Calculated properties

ordered GaAs0.6Sb0.4 (Cm, monoclinic), neutral vacancy on the antimony sublattice, supercell size: 30 atoms, reference: pure elements | DFT-r2SCAN | energy of formation 3.0 eV
ZrRuAl (Cmcm, orthorhombic) | DFT-r2SCAN | electronic density of states near the Fermi level (within about 0.4 eV) 0.536 states/eV per atom
Sc3RuAl2 (P4/mmm, tetragonal), substitutional iron impurity at the ruthenium site, substituted fraction x = 1/4 | DFT-PBEsol | electronic density of states near the Fermi level (within about 0.4 eV) 0.418 states/eV per atom
Pd5Al3 (P63/mcm, hexagonal), neutral aluminum interstitial, 32 atoms/cell | DFT-r2SCAN (remark: doubtful: the average over energy may be far from the value at the Fermi level itself, and can even change the other way) | electronic density of states near the Fermi level (within about 0.4 eV) 0.281 states/eV per atom
Nb6Cu7(10-11) slab (R-3m, rhombohedral), thickness t = 12.6 Å | DFT-PBEsol | work function φ 4.1 eV
ScNiGe (Pnma, orthorhombic) | DFT-r2SCAN | volume 15 A^3/atom
FeIr3 (P4/mmm, tetragonal) | DFT-PBEsol | electronic density of states near the Fermi level (within about 0.4 eV) 1.085 states/eV per atom | maximum local spin moment 2.308 Bohr magnetons
In6N2PAs3 (P1, triclinic), substitutional carbon impurity at the arsenic site (site 2 of 3), substituted fraction x = 1/6 | vdW-DF-cx (remark: doubtful: it includes the strain energy of another functional's geometry) | substitutional energy 2.8 eV
Fe4AlSi3 (P4/mmm, tetragonal), substitutional tin impurity at the aluminum site, substituted fraction x = 1/4 | DFT (LDA) (remark: doubtful: it includes the strain energy of another functional's geometry) | substitutional energy 3.0 eV
GaSH (P1), As substituting for S (site 1 of 2), 1 in 8 | DFT (LDA) (remark: doubtful: the moment doesn't fit the electron count, so bands are partly filled on this k-mesh) | total magnetization of the cell 0.885 Bohr magnetons | maximum local spin moment 0.162 Bohr magnetons
MnZn3Te4 (P-42m, tetragonal), substitutional gallium impurity at the zinc site (site 2 of 2), substituted fraction x = 1/12 | mBEEF (remark: doubtful: the moment doesn't fit the electron count, so bands are partly filled on this k-mesh) | total magnetization of the cell 0.780 Bohr magnetons | maximum local spin moment 4.341 Bohr magnetons
BaFeS2O8 (P-3, trigonal), neutral vacancy on the oxygen sublattice (3-fold site), 36 atoms/cell | DFT-HSE06 | calculated highest occupied to lowest unoccupied eigenvalue gap 3.883 eV | total magnetization of the cell 12 Bohr magnetons | maximum local spin moment 3.594 Bohr magnetons